DFT results

We ran DFT-PBEsol on monoclinic AuLaOS2 (#4) (remark: doubtful: the cell and its end members may not have kept one structure) and found that its formation energy referenced to the P21/m phases of LaAuO3 and LaAuS3 is 46.25 meV atom⁻¹.